| crystal | space group | theory | result |
|---|---|---|---|
| Sr3Fe2TiO9 | P-3m1, No. 164 | r2SCAN+U | interband ε2 at 3 eV 6.3; interband ε2 at 5 eV 3.6 |
| MgMnScS4 | C2/c, No. 15 | r²SCAN | formation energy -1.6 eV per atom |
| Ba2Ca2P2O | I4/mmm, No. 139 | HSE06 | calculated bandgap energy 1.1 eV |
| Sn3AsP2 | I4/mmm | r²SCAN | density of states at the Fermi level with spin-orbit coupling 0.32 per eV per atom |
| ScFeCo2Sb2 | Pmn21, No. 31 | r²SCAN | Sc magnetic moment -0.04 Bohr magnetons; Fe magnetic moment 3.04 Bohr magnetons |
| MgSnP14 | Pnma, No. 62 | r²SCAN | elastic constant C11 26.3 GPa; elastic constant C12 7.1 GPa; elastic constant C13 7.4 GPa; elastic constant C22 173 GPa; elastic constant C23 15.9 GPa; elastic constant C33 33.9 GPa |
| Mg5Ag6Sn | Cmmm, No. 65 | r²SCAN | electric field gradient (EFG) Vzz at tin nuclei 1.85 ×10²¹ V/m²; tin electric field gradient (EFG) asymmetry parameter 0.69 |
| RbCO3 | C2/c, No. 15 | r²SCAN | energy above the hull (EAH) 45 meV per atom; cohesive energy (E_coh) 4.91 eV per atom; mass per unit volume 3.13 g/cc |
| SbSe2 | P-3m1 | r2SCAN+rVV10 | average Bader volume of Sb 19.7 Å^3; average Bader volume of Se 30.0 Å^3 |
| CsH2ICl8 | P-1, No. 2 | r2SCAN+rVV10 | formation energy -0.8 eV per atom |
| Li4ZnFeO6 | C2, No. 5 | r2SCAN+U shifted to the HSE06 gap | calculated absorption edge offset above Eg 0.04 eV; direct absorption edge (α = 10 μm⁻¹) 1.22 eV; direct optical absorption coefficient α at λ = 589 nm 24 per μm; maximum theoretical PV efficiency for a 0.5-micrometer-thick absorber (direct absorption only) 31.8 % |
| La3Mg7In2 | R-3m | r²SCAN | per-atom electron population of the occupied In(5p) states 2.9; centroid of the occupied In 5p PDOS (EF = 0) -2.21 eV |